## TiVHfS6, 2D sheet
PBE results
magnetization M: 0.11 μB per atom

## CoNi2Cu2 [R3m], +1.5% biaxial strain in the (0001) plane
PBEsol results
magnetization M: 0.46 μB per atom

## triclinic BaSr3Cr4O12 [No. 1]
r2SCAN results
magnetization M: 0.40 μB per atom

## trigonal TiMo2ReS8 [No. 156]
LDA results
magnetization M: 0.00 μB per atom

## VNbS4, 2D sheet, uniaxial strain ε_xx = -2%, x ∥ shortest lattice vector
LDA results
magnetization M: 0.00 μB per atom

## orthorhombic NaLiCr2F8 [No. 71], biaxially strained by +2.4% in the (100) plane, cell otherwise fixed
PBEsol results
magnetization M: 0.50 μB per atom

## rhombohedral CaMnO3 [No. 148]
PBE results
magnetization M: 0.00 μB per atom

## monoclinic FeNiO2 [No. 12]
SCAN results
magnetization M: 0.00 μB per atom

## orthorhombic Ca3Ru2NiO9 [No. 63]
PBE+U results
magnetization M: 0.00 μB per atom

## hexagonal Y3NiAlS7 [No. 173]
PBE results
remark: not the ground state; doubtful
magnetization M: 0.00 μB per atom

## L12 FeNi3 [No. 221], uniaxial strain ∥ [001]: +0.5%
WC results
magnetization M: 1.18 μB per atom
experimental value: unstrained FeNi3 (Cu3Au type, Pm-3m): saturation moment per atom 1.2 μB (0 K, ordered state)

## monoclinic Ru2Co [No. 15], constrained to the Ru2Rh lattice
optB88-vdW results
magnetization M: 0.37 μB per atom